## ordered Ga₀.₆In₀.₄Sb [No. 160], V_{Sb}× defect (site 1 of 5), 30-atom host supercell
r²SCAN results
density of states within about 0.4 eV of the Fermi energy: 0.160 states/eV per atom

## PdPt₅ZnAl [No. 24]
PET-OMat-S (machine-learned potential) results
formation enthalpy: -0.51 eV/atom

## RuIrCo₃ [No. 107]
GGA-PBE results
magnetization M: 0.89 μB per atom

## NaCd [No. 59], (010) surface, film thickness 7.8 Å
GGA-PBEsol results
average nearest-neighbor distance ⟨dNN⟩: 3.086 Å
separation of the film's two opposite outermost atomic planes: 5.943 Å
separation of the closest pair of atoms: 3.035 Å

## Mn [No. 225], (111) surface, film thickness 14.2 Å
GGA-PBEsol results
remark: doubtful
density of states within about 0.2 eV of the Fermi energy: 1.304 states/eV per atom

## SrSbSe3 [R-3], sheet, 2 layers
PBE+D3(BJ) results
cleavage energy Ecl: 0.27 J m⁻²

## Cs₂SnI₆ double perovskite, (111) surface, film thickness 13.9 Å
GGA-PBEsol results
calculated band gap: 0.44 eV

## TiMo₂SiC₄ [No. 156]
r²SCAN results
density of states within about 0.4 eV of the Fermi energy: 0.465 states/eV per atom

## GeMgSSe [Pmm2], Sb substituting for Ge, 1 in 8
mBJ results
calculated energy gap between occupied and unoccupied states: 0.000 eV

## CrSiTe3, sheet
GGA-PBE results
formation enthalpy: -0.17 eV/atom

## monoclinic Ga₂O₃, (100) surface, film thickness 17.9 Å
SevenNet-0 (machine-learned potential) results
surface energy per unit area: 0.46 J m⁻²

## Pb3SSeTe [P3m1]
HSE06@PBE results
calculated Eg^dir: 0.744 eV